DFT results

When LiAlO2 in P41212 is calculated with r²SCAN, the net magnetization is 0.00 Bohr magnetons per atom.
We ran r²SCAN+rVV10 on Mo7N13 in P-3m1 and found that its net magnetization is 0.00 Bohr magnetons per atom.
When Zr5Zn4 in Im-3m is calculated with r²SCAN, the net magnetization is 0.00 Bohr magnetons per atom.
We ran r²SCAN on Mg9NiAu6 in Pm-3m and found that its net magnetization is 0.00 Bohr magnetons per atom.
When Li2Ba2(O2)3 in P-1 is calculated with r²SCAN, the net magnetization is 0.00 Bohr magnetons per atom.
We ran r²SCAN on Os2TaAl in Fm-3m and found that its net magnetization is 0.00 Bohr magnetons per atom.
We ran r²SCAN+rVV10 on Co3SnBi in Pnma and found that its net magnetization is 0.80 Bohr magnetons per atom.
When NbPd3Te in Pmmn is calculated with r²SCAN, the net magnetization is 0.00 Bohr magnetons per atom.
When ordered B2Se1.5S1.5 in P-62c is calculated with optB86b-vdW, the net magnetization is 0.00 Bohr magnetons per atom.
When K2Ra2BaO4 in R-3m is calculated with r²SCAN, the net magnetization is 0.00 Bohr magnetons per atom.
We ran r²SCAN+rVV10 on ReSb5O12(SO4)4 in P-1 and found that its net magnetization is 0.00 Bohr magnetons per atom.
When Hg2Nb2O7 in C2/c is calculated with r²SCAN, the net magnetization is 0.00 Bohr magnetons per atom.